Simulation summary

EAM (force field) gives the (110) surface of Co in Fm-3m (6.2 Å film) a specific surface energy of 2.68 J m-2. Experimentally, Co (Fm-3m) has a mean surface energy of 2.282 J/m² (high temperature, near melting point).
PBEsol predicts that the (100) surface of RuNi7Si4 in C2/m (15.2 Å film) has a specific surface energy of 2.20 J m-2.
PET-MAD-S 1.6 (machine-learned potential) predicts that a (100)-oriented Ag2CuSn surface in Pmmn (9.4 Å film) has a specific surface energy of 0.80 J m-2.
PBEsol gives a (100)-oriented PtPdGeSi surface in Pmn2_1 (5.3 Å film) a specific surface energy of 1.50 J m-2.
LDA gives a (10-10)-oriented Ti2NbN3 surface in P-3m1 (10.4 Å film) (remark: doubtful: it includes the strain energy of another functional's geometry) a specific surface energy of 3.19 J m-2.
PET-OMat-S (machine-learned potential) predicts that a (100)-oriented Co3Ag surface in Pmmn (6.2 Å film) has a specific surface energy of 1.55 J m-2.
r2SCAN predicts that a (11-20)-oriented ordered InP0.8As0.2 surface in R3m (4.2 Å film) has a specific surface energy of 0.55 J m-2.
rSCAN gives a (001)-oriented B20 CoSi surface in P2_13 (8.8 Å film) (remark: doubtful: it includes the strain energy of another functional's geometry) a specific surface energy of 2.06 J m-2.